Formula  Symmetry  Case  Functional  Remark  Change in the rigid work of separation per Li atom (from the pure crystal's) [eV]  Peak traction (in rigid separation, estimated at r2SCAN's peak opening) [GPa]  Relative change in the peak traction (from the pure crystal's, estimated at r2SCAN's peak opening) [%]
Cu  Fm-3m  cleavage through a sheet of Li on Cu sites in the (100) plane, 3.92 Li per nm² or 1 per 4 primitive cells of the plane, neutral cell, cut between atomic planes 1.79 Å apart  PBEsol on rescaled r2SCAN geometries  not checked against measurements  -0.48  22.0  -11.7